{"formula": "amorphous InGaZnO₄ (a-InGaZnO₄)", "case": "O atom (neighbours Ga at 2.03 Å (which has 6 O), In at 2.12 Å (5 O), In at 2.18 Å (6 O), In at 2.50 Å (6 O)), quenched sample no. 4, free of defects, convolved with a 1 eV broadening function, energies calibrated on the observed peak of ZnO", "xc": "LAK with a full core hole on r²SCAN geometries", "remark": "not checked against measurements; a learned potential made the glass", "O K-edge absorption cross section at the 1st of 2 peaks [Mb]": 0.89, "O K-edge XANES peak height (absolute cross section, 2nd of 2 peaks) [Mb]": 0.70}